Crystal, Symmetry, Method, Remark, Energy of mixing from TlS and GaS in the I4/mcm structure [meV/atom]
Tl3GaS4, #97, r2SCAN, doubtful: the cell and its end members may not have kept one structure, 177.2